Computed values

At the r2SCAN level, trigonal Si19As6H6F4 (P3) shows a computed band gap of 1.6 eV.
According to r²SCAN, on the structure from B3LYP, of the electrons alone, at long wavelengths, orthorhombic Li2Ti3Pt2CuAl3 (Imm2) has a refractive index in r2SCAN of 4.890 and a birefringence in r2SCAN of 0.126.
At the r²SCAN+rVV10 level, Sr9Cd4Bi8Te (Pbam) shows a net magnetic moment of 0.0 μB/atom.
According to HSE06, SiCH3 (P-3) has a computed least direct gap of 2.26 eV.